Crystal & Case & Functional & Remark & Shortest bond length Si-Br [Å] & Longest bond length Si-Br [Å] & Bond length Si-Si (to the surface) [Å] & Height above the adsorbate-free surface's top heavy atom [Å] \\
\hline
clean NiSi(010) (Pnma setting, b the shortest axis) & Si atom (in Br3Si; bonded to 3 Br, and to Si of the surface) of reacted SiBr4 (split into Br3Si (on Ni and Si) and Br (on Si)), surface coverage 0.89 nm⁻² & r2SCAN+rVV10 & the thin slab distorts; the surface is metastable, as it has a lower form; other products may be lower & 2.21 & 2.32 & 2.33 & 2.4 \\